Simulation summary

DFT (PBE) gives monoclinic MgMn₂Cu₁₃Sn₁₁ [C2] a volume of 18.0 Å³/atom.